First-principles data

Q: What does HSE06-D3(BJ)//r2SCAN+rVV10 give for the etch step (*N)2(*NH)Si(OH) + H2O(g) → (*N)(*NH)Si(OH)2 + *NH (H2O breaking the Si-N back bond (to *N), with a neighbouring group of the surface as the proton's relay) on a-Si3N4 surface at coverages of 4.3 nm⁻² for NH2 and 4.3 nm⁻² for NH (at the Si that starts bonded to O at 1.64, N at 1.71, N at 1.79 and N at 1.86 Å, whose 1.86 Å bond breaks, 1.16 nm² cell) (remark: not checked against measurements; one patch of a glass that a learned potential made; one site of one small amorphous model; the surface is metastable, as it has a lower form)?
A: The pre-reaction adsorption energy (negative = favorable) is -0.68 eV.

Task: estimate the ωB97M-V//r2SCAN+rVV10 result for the reaction GaCH3(g) + H* → GaH(CH3)* (insertion in a surface bond) at a surface Ge atom on H-terminated Ge(110) (1.36 nm² cell) (remark: not checked against measurements).
Answer: adsorption energy prior to reaction, negative for binding -0.20 eV and overall reaction energy, from the separated reactants to the product -1.29 eV